{"formula": "tetragonal Nb₇S₂ (niobium sulfide)", "sg": "I4/mmm, No. 139", "xc": "r2SCAN+D4", "formation energy from the elements [eV atom⁻¹]": -0.5}
{"formula": "BiBO3", "sg": "R-3c", "xc": "r2SCAN", "formation energy from the elements [eV atom⁻¹]": -2.0}